FePt₄ (I4/m, no. 87) by DFT-HSE06 -> volume per atom 15 A^3/atom
IrCu₃ (100) surface (P4/nmm, no. 129), 5.4 Å thick film by DFT-r2SCAN -> average nearest-neighbor distance 2.475 Å, film thickness (nucleus to nucleus) 4.579 Å, separation of the closest pair of atoms 2.358 Å
TaBi₆O₁₂ (R-3, no. 148), neutral interstitial Bi (Biᵢ), pure-element reservoirs, 38-atom supercell by vdW-DF3-opt2 (remark: doubtful: it includes the strain energy of another functional's geometry) -> energy of formation 1.3 eV
Ru₄Rh₅ (100) surface (I4/mmm, no. 139), 8.0 Å thick film by optB88-vdW -> density of states N(E) averaged over approximately EF ± 0.2 eV 1.295 states/eV per atom
rutile SnO₂, As at the O position (AsO), As doping level: 12.5% by MGGAC -> computed widest DOS gap near the Fermi level EF 0.483 eV, computed energy separation between the highest filled and lowest empty states 0.000 eV [experimental value: SnO2 (P42/mnm): band gap = 3.7 eV (n-type)]
Ni₇GaAs₂ (I4/mmm, no. 139), Al at the As position (AlAs), 1/10 substitution by SG4 -> density of states N(E) averaged over approximately EF ± 0.4 eV 0.604 states/eV per atom
Ga₂Al₃N₅ (Imm2, no. 44), Zn at the Al position (ZnAl) (site 2 of 2), 1/15 substitution by DFT (LDA) (remark: doubtful: it includes the strain energy of another functional's geometry) -> ΔE_sub 4.6 eV
ScHf₅Si₄ (P4/m, no. 83), neutral Hf vacancy (VHf) (6-fold site), supercell of 40 atoms by r²SCAN+SOC -> density of states N(E) averaged over approximately EF ± 0.4 eV 0.663 states/eV per atom